Simulation summary

Calculations on In3GaP4O16 (space group C2) with HSE06 yield a mean distance from the P site to its 6 nearest neighbours of 1.717 Å.
With AK13, we obtain for the magnesium zinc sulfide Mg$_{4}$ZnS$_{5}$ (space group R3m) a mean electron mass of 0.45 m_e.
Calculations on Ta7Mo (space group P4/mmm) (-1% biaxial strain in the (001) plane) with SevenNet-0 (machine-learned potential) yield an energy relative to the unstrained cell of 1.552 meV/atom and a mean in-plane stress, positive in tension of -1.371 GPa.
With PBEsol, we obtain for TiPt3 (space group Pmmn) a reflectance at 589 nm of 55.88 %, an extinction coefficient at 589 nm of 3.195 and an extinction coefficient at 193 nm of 1.980.